* As1 Cs1 Na2 (#59), neutral vacancy on the As sublattice (VAs), 32 atoms per supercell: r2SCAN+D3(BJ) total spin moment m<sub>s</sub> of the cell 1 μ_B, highest spin magnetic moment among all atomic sites 0.050 μ_B
* fergusonite lanthanum orthoniobate (#15), Al dopant on a Nb site (AlNb), 1-in-4 replacement: r2SCAN meta-GGA total spin moment m<sub>s</sub> of the cell 2 μ_B
* As9 Bi1 In8 (#160), widely separated impurity pair: DFT (PBEsol) (remark: doubtful) total spin moment m<sub>s</sub> of the cell 0.146 μ_B, highest spin magnetic moment among all atomic sites 0.011 μ_B, energy of the pair relative to the two isolated defects -0.020 eV
* Cu3 O8 P2 (#146), Ge dopant on a P site (GeP) (site 2 of 2), 1-in-4 replacement: DFT (PBEsol) (remark: not the ground state) total spin moment m<sub>s</sub> of the cell 3 μ_B, highest spin magnetic moment among all atomic sites 0.585 μ_B